Computed values

Calculations on BaCr$_2$Ta$_2$O$_9$ in Cmc2$_1$, #36 with r2SCAN yield a largest local magnetic moment (spin contribution) of 2.930 μ_B.